DFT results

Pt6Si2Ge (P-6) was studied in PET-OMAD-S (machine-learned potential) (remark: doubtful: the cell and its end members may not have kept one structure), where its excess enthalpy over a mechanical mixture of P-62m Pt2Ge and P-62m Pt2Si equals -6.722 meV/atom.